- SnSi6C (space group Pm): r²SCAN average distance between each Si atom and its closest neighbour 2.148 Å
- Bi6WO12 (space group R-3): HLE17 harmonic average of the effective mass of holes over crystal directions 1.214 m_0
- tetragonal Sr<sub>2</sub>F<sub>2</sub>ClBr (space group #99): AM05 (remark: doubtful) harmonic average of the effective mass of holes over crystal directions 1.564 m_0
- cubic Ti<sub>3</sub>TaN (space group #221): SCAN density of states N(E) averaged over approximately E<sub>F</sub> ± 0.2 eV 0.532 states/eV per atom
- tetragonal NbVAu<sub>2</sub> (space group #123): vdW-DF-C09 atomic volume 16.0 Å3/atom
- hexagonal Cs<sub>2</sub>AgAuTe<sub>2</sub> (space group #187), uniaxial strain ε = -1% along [0001]: PBEsol lowest optical-branch frequency at the BZ center (negative for an imaginary mode) 32.15 cm^-1
- trigonal ZnS (space group #156), biaxially strained by +1% in the (10-10) plane: PBEsol elastic strain energy 1.648 meV/atom, mean biaxial stress (tension positive) 1.367 GPa
- CaSnF6 (space group C2/m): PET-MAD-S 1.6 (machine-learned potential) atomic volume 18.7 Å3/atom